Calculated properties

With r²SCAN, we obtain for boron arsenide in F-43m ((110)[001] shear loading, all other σij = 0) a strain energy at 1.4% shear strain of 1.3 meV/atom, a strain energy at 3.5% shear strain of 8.2 meV/atom, a strain energy at 7% shear strain of 32.7 meV/atom, a strain energy at 10.5% shear strain of 73.2 meV/atom, a strain energy at 14% shear strain of 129.1 meV/atom and a strain energy at 17.5% shear strain of 199.4 meV/atom.

Calculations on ruthenium monosilicide in Pm-3m (under uniaxial strain perpendicular to (100), in-plane lattice parameters fixed) with r²SCAN (remark: run without spin, though a magnetic state lies lower at the highest stress; past the first instability in r2SCAN) yield a stored elastic energy at 12% elongation of 220.5 meV/atom, a stored elastic energy at 15% elongation of 313.9 meV/atom, a stored elastic energy at 18% elongation of 411.1 meV/atom, a stored elastic energy at 21% elongation of 510.9 meV/atom, a stored elastic energy at 24% elongation of 613.2 meV/atom and a stored elastic energy at 27% elongation of 717.8 meV/atom.

With GGA-PBEsol, we obtain for cobalt in Fm-3m ((111)[1-10] shear loading, all other σij = 0) a strain energy at 1.4% shear strain of 0.6 meV/atom, a strain energy at 3.5% shear strain of 3.6 meV/atom, a strain energy at 7% shear strain of 13.3 meV/atom, a strain energy at 10.5% shear strain of 27.5 meV/atom, a strain energy at 12.2% shear strain of 35.7 meV/atom and a strain energy at 14% shear strain of 44.4 meV/atom.

With r²SCAN, we obtain for an ordered alloy with Te substituting for 1 of 16 Si atoms in silicon in Fd-3m (neutral Si15Te supercell, space group R3m, (111)[11-2] shear, all other stress components relaxed) (remark: the structure may change to another form before the highest stress; the cell distorts with no load, and only one orientation of that was followed; a metastable form, as the cell has a lower one with no load) a strain energy at 31.5% shear strain of 151.1 meV/atom, a strain energy at 35% shear strain of 184.3 meV/atom, a strain energy at 38.5% shear strain of 219.3 meV/atom, a strain energy at 42% shear strain of 255.4 meV/atom and a strain energy at 45.5% shear strain of 291.9 meV/atom.

Calculations on zinc selenide in F-43m ((111)[11-2] shear loading, all other σij = 0) with r²SCAN yield a strain energy at 1.4% shear strain of 0.3 meV/atom, a strain energy at 3.5% shear strain of 1.9 meV/atom, a strain energy at 7% shear strain of 7.4 meV/atom, a strain energy at 10.5% shear strain of 16.0 meV/atom, a strain energy at 14% shear strain of 27.4 meV/atom and a strain energy at 17.5% shear strain of 41.1 meV/atom.

With r²SCAN, we obtain for SnO2 in P42/mnm (rutile-type structure, in shear on (010) along [001], other stresses relaxed) a strain energy at 1.4% shear strain of 0.7 meV/atom, a strain energy at 3.5% shear strain of 4.6 meV/atom, a strain energy at 7% shear strain of 18.2 meV/atom, a strain energy at 10.5% shear strain of 40.4 meV/atom, a strain energy at 14% shear strain of 70.5 meV/atom and a strain energy at 17.5% shear strain of 107.7 meV/atom.

Calculations on an ordered alloy with Cu on 1 of 16 Ru sites in Ru in P63/mmc (neutral Ru15Cu cell of symmetry P-6m2, in tension along [0001], other stresses relaxed) with r²SCAN (remark: run without spin, though a magnetic state lies lower at the highest stress) yield a stored elastic energy at 1% elongation of 2.1 meV/atom, a stored elastic energy at 2.5% elongation of 12.9 meV/atom, a stored elastic energy at 5% elongation of 48.9 meV/atom, a stored elastic energy at 7.5% elongation of 102.8 meV/atom, a stored elastic energy at 8.8% elongation of 134.3 meV/atom and a stored elastic energy at 10% elongation of 167.2 meV/atom.

Calculations on an ordered alloy with Si on 1 of 8 P sites in InP in F-43m (neutral In8P7Si cell of symmetry F-43m, in tension along [111], other stresses relaxed) with r²SCAN yield a stored elastic energy at 1% elongation of 0.7 meV/atom, a stored elastic energy at 2.5% elongation of 4.2 meV/atom, a stored elastic energy at 5% elongation of 17.1 meV/atom, a stored elastic energy at 7.5% elongation of 39.1 meV/atom, a stored elastic energy at 10% elongation of 69.8 meV/atom and a stored elastic energy at 12.5% elongation of 108.0 meV/atom.

Calculations on SrF2 in Fm-3m (fluorite-type structure, in shear on (001) along [100], other stresses relaxed) with r²SCAN yield a strain energy at 1.4% shear strain of 0.3 meV/atom, a strain energy at 3.5% shear strain of 2.0 meV/atom, a strain energy at 7% shear strain of 8.1 meV/atom, a strain energy at 10.5% shear strain of 18.3 meV/atom, a strain energy at 14% shear strain of 32.7 meV/atom and a strain energy at 17.5% shear strain of 51.2 meV/atom.

Calculations on zirconium trialuminide in I4/mmm (D0₂₃ type, shear strain on (001) along [110], other five stress components kept at zero) with r²SCAN yield a strain energy at 1.4% shear strain of 1.0 meV/atom, a strain energy at 3.5% shear strain of 6.1 meV/atom, a strain energy at 7% shear strain of 24.0 meV/atom, a strain energy at 10.5% shear strain of 52.9 meV/atom, a strain energy at 14% shear strain of 91.3 meV/atom and a strain energy at 17.5% shear strain of 137.7 meV/atom.

Calculations on niobium nitride in Fm-3m ((110)[001] shear loading, all other σij = 0) with r²SCAN (remark: in r2SCAN the structure is unstable, or nearly so, even before it's strained) yield a strain energy at 1.4% shear strain of 0.4 meV/atom, a strain energy at 3.5% shear strain of 2.8 meV/atom, a strain energy at 7% shear strain of 12.2 meV/atom, a strain energy at 10.5% shear strain of 28.2 meV/atom, a strain energy at 14% shear strain of 49.3 meV/atom and a strain energy at 14.9% shear strain of 55.0 meV/atom.

Calculations on aluminum antimonide in F-43m ((111)[11-2] shear loading, all other σij = 0) with r²SCAN yield a strain energy at 42% shear strain of 260.8 meV/atom and a strain energy at 45.5% shear strain of 289.8 meV/atom.